Crystal; Space group; System; Theory; Remark; Result
antipolar orthorhombic (Pbca) ZrO2 with La on 12.5% of the cation sites and compensating vacancies on 3.12% of the O sites, with the dopants clustered on neighbouring sites; -; stress-free, Zr28La4O62 cell; r2SCAN+rVV10; -; "mean Bader charge of La 2.14 e; mean Bader charge of Zr 2.68 e; mean Bader charge of O -1.35 e"
the gas-phase dissociative ionization e⁻ + FeCl(CO)2 → Fe(CO)2⁺ + Cl + 2 e⁻; -; -; PBE0-D3(BJ)//ωB97X-D3(BJ); "not checked against measurements; a ground state's spin is unsure"; thermochemical threshold energy at 0 K 10.64 eV
monoclinic ZrO2(-111) hydroxylated to 4.5 bridged OH groups/nm²; -; "N atom (in C4H13N2OZr; bonded to 2 C and Zr, and to Zr of the surface) of the adsorbed product of the step O-Zr(NMe2)3* + H2O → O-Zr(NMe2)2(OH)* + HNMe2 (earlier: Zr(NMe2)4 binds at O-H and loses NMe2 as HNMe2), coverage 0.75 per nm²"; PBEsol ΔSCF on r2SCAN+rVV10 geometries; "not checked against measurements; the product may have lower forms"; core-level N 1s binding-energy shift (relative to N bonded to 2 C and Zr in gaseous Zr(NMe2)4) -0.25 eV
N_O in a-InGaZnO4; -; at an O site originally bonded to Ga at 1.89 Å, Ga at 1.89 Å, In at 2.20 Å; DD-PBE0; "a learned potential made the glass; not checked against measurements, and a related check on crystals missed; one site in one model"; "reaction energy of filling the O vacancy (negative if favourable) (from ½N2, charge 0 when empty and -1 when filled, Fermi level at the conduction band minimum) -0.45 eV; reaction energy of filling the O vacancy (negative if favourable) (from ½N2, charge +2 when empty and -1 when filled, Fermi level at the conduction band minimum) -0.45 eV"
amorphous In-Ga-Zn-O (In:Ga:Zn = 3:1:2); -; "In atom (bonded to 6 O; 3.75 Å from the defect) at interstitial H (charge -1; as H on metal; nearest metals Zn at 1.8 Å, In at 1.8 Å, Ga at 2.3 Å, Zn at 2.6 Å and In at 3.5 Å)"; r2SCAN meta-GGA; "not checked against measurements; a learned potential made the glass; usually not the lowest form at this charge; without the cell's charged background, about 0.2 eV higher per unit of positive charge; with the core hole its sign may differ"; "initial-state In 1s binding-energy shift (relative to its element's mean in the defect-free film) 0.07 eV; initial-state In 1s binding-energy shift (relative to the same atom without the defect) 0.04 eV"
hydrogen-doped SnO2 (P42/mnm) with [H_O] = 8.6×10²⁰ cm⁻³ (1.56% of that sublattice); -; periodic array of neutral dopants, at the undoped r2SCAN lattice, no spin-orbit coupling; r2SCAN meta-GGA; the same calculation in HSE06 missed its lab check; calculated change in the band gap on doping (between the host-like band edges) 0.195 eV
YAgPb; P-62m; r2SCAN structure; LAK + Boltzmann transport with a constant mean free path; not checked against measurements; "transverse orbital magnetoresistance Δρ/ρ (averaged over three axes, with field times mean free path at 100 T nm) 4.0 %; transverse orbital magnetoresistance Δρ/ρ (averaged over three axes, with field times mean free path at 1000 T nm) 120 %; longitudinal orbital magnetoresistance Δρ/ρ (averaged over three axes, with field times mean free path at 100 T nm) 1.2 %; longitudinal orbital magnetoresistance Δρ/ρ (averaged over three axes, with field times mean free path at 1000 T nm) 18 %"
bixbyite indium oxide; Ia-3; defect pair of a native O interstitial and a native O interstitial, charge +1, spin 1/2, about C1 symmetry, nucleus: In with 6 O at 2.13 to 2.24 Å, 4.89 Å from the atom with the most spin; PBEsol on HSE06 geometries; -; "quadrupole coupling eQVzz/h of ¹¹⁵In -79.6 MHz; net spin on the atom (in its Voronoi cell) 0.001 electrons"
α-quartz GeO2; P3121; Zn on Ge's site; HSE06 hybrid DFT; the host's gap may be too narrow; "transition level above valence band (-1/-2) 3.00 eV; transition level below conduction band (-1/-2) 2.85 eV"
gas-phase reaction Al(EtCp)(CH3)2 → Al(CH3)3 + cyclo[C(CH2)CHCHCHCH]; -; -; RPBE//PBE0-D3(BJ); "the same calculation in ωB97M-V missed its lab check on main-group barriers; a bond opens before this saddle, over an unknown barrier"; activation enthalpy at 298 K (one step) 160.7 kJ/mol
a-TiO2 (4.1 OH/nm²); -; tricarbonyl(1,3-cyclohexadiene)ruthenium adsorbed, 1.46 nm² cell; r2SCAN+rVV10; one patch of a glass that a learned potential made; "shortest distance from the molecule's O to the surface's H 2.06 Å; net Bader charge of the adsorbed molecule 0.01 e"
a-GaZnO (Ga:Zn = 1:1); -; "Zn atom (neighbours O at 1.91, 1.96, 2.06 and 2.07 Å; nearest metal Zn at 2.64 Å; 4.39 Å from the defect) at an O vacancy holding one H (charge 0; as H on metal; the missing O was bonded to 2 Ga and 2 Zn; nearest metals Ga at 1.6 Å, Ga at 1.7 Å, Zn at 2.1 Å, Zn at 2.4 Å and Zn at 2.9 Å)"; r2SCAN meta-GGA; "a learned potential made the glass; this form is never the stable one in HSE06"; "net s spin on the atom (in its PAW sphere) 0.007 electrons; net p spin on the atom (in its PAW sphere) 0.004 electrons; net d spin on the atom (in its PAW sphere) 0.000 electrons"